Compound	Space group	System	Functional	Remark	Result
Al(CH3)2 adsorbed on Al-terminated RuAl(100) precovered with 1.9 tmm per nm²	-	1.07 nm² cell, tmm: trimethylenemethane	rev-vdW-DF2	-	sum of net atomic Bader charges over the adsorbate 0.40 e; work function shift upon adsorption -0.05 eV; highest-frequency harmonic mode of the adsorbate 3029 cm-1
bilayer of WSiGeN4 (N-Si-N-W-N-Ge-N from the bottom) on WSi2N4 in AbBcBbA AcCbCcA stacking	-	stacking notation starts at the bottom, capitals mark anions, common in-plane lattice imposed on the layers	r2SCAN+rVV10	not checked against measurements	E − E(AbBcBbA BaAcAaB) 86.90 meV per unit cell; distance from the top atomic plane of the lower layer to the bottom atomic plane of the upper layer 3.484 Å; ΔV (top vacuum − bottom vacuum) -553.9 mV
near-interface V_Al, SiO2 on the polar faces of Al0.25Ga0.75N	-	1.4 Å into the Al0.25Ga0.75N from interface 2, the N face, (000-1), of Al0.25Ga0.75N against SiO2, at a site bonded to 4 N, Fermi level at the VBM of Al0.25Ga0.75N, against fcc Al	HSE06	one site in one model; includes a wider rearrangement of the stack; not converged with the cell's size; a hybrid's energy for a metal is a doubtful reference; not checked against measurements	E^f (q = +2) 5.78 eV
hexagonal lanthanum sesquioxide	P-3m1, #164	substitutional Ir on the La site	r²SCAN	-	QTAIM charge of the Ir atom with the defect in the +4 charge state 2.36 e; QTAIM charge of the Ir atom with the defect in the +3 charge state 2.24 e; QTAIM charge of the Ir atom with the defect in the +2 charge state 1.99 e; QTAIM charge of the Ir atom with the defect in the +1 charge state 1.54 e; QTAIM charge of the Ir atom with the defect in the 0 charge state 1.21 e; QTAIM charge of the Ir atom with the defect in the -1 charge state 0.85 e
amorphous phase of In-Ga-Zn-O with 2:1:3 cation stoichiometry	-	O atom (bonded to 4 Zn; 2.97 Å from the defect) at interstitial H (charge -1; as a hydroxyl; nearest metals Zn at 2.4 Å, Ga at 2.4 Å, Zn at 2.4 Å, Zn at 2.7 Å and Ga at 3.1 Å)	r²SCAN	such values missed their lab check; a learned potential made the glass; it may ionize in a larger cell; metals trap two of the electrons, and in HSE06 such forms are almost never as stable as charge +1	C_Q(¹⁷O) 2.68 MHz; electric field gradient asymmetry parameter 0.23
IrAl	Pm-3m, #221	vacancy-mediated Na diffusion, on the Ir sublattice, in a pair with one Ir vacancy	optB86b-vdW on r2SCAN geometries	the same calculation in r2SCAN missed its lab check; an upper bound	extrinsic diffusion activation energy (fixed vacancy concentration) 4.61 eV
vitreous HfAl2O5	-	one Ar atom, at one cell's bottleneck, in a ring of 4 Al, 1 Hf and 5 O atoms, centred 0.97 Å from the nearest atom of the undisturbed glass, closest contact Ar to Al 2.41 Å	PBE0-D3(BJ) on r2SCAN+rVV10 geometries	not checked against measurements; a learned potential made the glass; bonds of the glass change; a lower path may be missing	overall permeation barrier along the optimal minimum-energy path (MEP) through the glass, referenced to the isolated gas species 5.22 eV; diffusion energy barrier ΔE_diff (top of the easiest pathway through the glass, with the lowest-energy site as zero) 4.04 eV
AlH3(N(CH3)3) adsorbed on Al-terminated Al3Ta(110) precovered with 17.9 Ta per nm²	-	surface cell area 1.4 nm²	rev-vdW-DF2	this method missed its lab check on clean surfaces; a bond is so stretched that an adsorbate may be little more than its pieces; an adsorbed state may be short-lived; it may split as it lands	energy of adsorption (negative = exothermic) -4.16 eV; weakening of adsorption relative to the clean surface (positive if weaker) -2.56 eV